| compound | space group | functional | remark | energy barrier for H₂O dissociation from the molecularly adsorbed state with the chosen functional [eV] | transition state energy E_TS of H₂O cleavage (this trial's XC functional) [eV] |
|---|---|---|---|---|---|
| orthorhombic YVO₃ (121) surface | - | DFT-r2SCAN | on (121), O next to Y, H to O | 0.05 | -1.17 |
| orthorhombic BaZn₂O₃ (011) surface | Immm | DFT-r2SCAN | on (011), O next to Ba, H to Ba and O | 0.01 | -1.01 |